1. tetragonal Ag1 Rh4 Zn5 in P4/mmm, No. 123: r2SCAN real part of the dielectric constant at a wavelength of 633 nm -2.8, imaginary part of the dielectric constant at a wavelength of 633 nm 18
2. orthorhombic Al2 La2 Y1 in Immm, No. 71: r2SCAN real part of the dielectric constant at a wavelength of 633 nm -2.6, imaginary part of the dielectric constant at a wavelength of 633 nm 20
3. tetragonal Ge6 La1 Ru4 in I-42m, No. 121: r2SCAN real part of the dielectric constant at a wavelength of 633 nm 16, imaginary part of the dielectric constant at a wavelength of 633 nm 14
4. monoclinic Cu2 Ge1 Te2 in C2/c, No. 15: r2SCAN+rVV10 real part of the dielectric constant at a wavelength of 633 nm 9.0, imaginary part of the dielectric constant at a wavelength of 633 nm 18